DFT results

Task: estimate the r2SCAN result for monoclinic ZnAl2As4 in P2_1, No. 4.
Answer: ε_elec from r2SCAN 9.71

Q: What does r2SCAN give for Ga6S7 in P3m1?
A: The ε_elec from r2SCAN is 5.66.